Compound	Symmetry	System	Theory	Strain normal to the plane (at 1.4% shear strain) [%]	Strain normal to the plane (at 3.5% shear strain) [%]	Strain normal to the plane (at 7% shear strain) [%]	Strain normal to the plane (at 10.5% shear strain) [%]	Strain normal to the plane (at 14% shear strain) [%]
Ta	Im-3m	pure shear stress on the (123) plane in the [-1-11] direction	r2SCAN	0.1	0.3	0.5	0.7	0.6